DFT results

With EAM (force field), we obtain for orthorhombic TaWMo (space group Fmm2, #42) (under biaxial strain of +0.8% in the (001) plane) an energy relative to the unstrained cell of 2.744 meV/atom and a mean in-plane stress, positive in tension of 3.301 GPa.

With r2SCAN, we obtain for hexagonal CrTaS4 (space group P-6m2, #187) (under biaxial strain of +4.5% in the (0001) plane) a density of states within about 0.2 eV of the Fermi level of 0.598 states/eV per atom.

With GFN1-xTB (tight binding), we obtain for orthorhombic PbSi2N4 (space group Imma, #74) a volume of 10.6 Å³ per atom.

With HSE06, we obtain for half-Heusler TiPtGe (space group F-43m, #216) a theoretical band gap of 1.65 eV.

Calculations on cubic ZnTe (space group F-43m, #216) with GW (G0W0 from PBE) yield a theoretical smallest direct gap of 1.985 eV. Experimentally, it has a band gap of 2.26 eV (cubic, 300 K).

Calculations on 2H-SiC (space group P63mc) (started as wurtzite) with GFN1-xTB (tight binding) yield an elastic Debye temperature of 987.4 K. Measurements on SiC (3C, F-43m) find a Debye temperature of 1200 K (quoted as acoustic-phonon Debye temperature, approximate).

Calculations on an atomically thin sheet of GeSb2Se2Te2 (biaxially strained in plane by +1.2%) with rev-vdW-DF2 yield an energy relative to the unstrained cell of 1.994 meV/atom and a mean in-plane stress, positive in tension of 1.297 N/m.

Calculations on Cd2TeS (space group P-4m2) with PBE (remark: without LO-TO splitting) yield a top optical phonon of 218 cm⁻¹.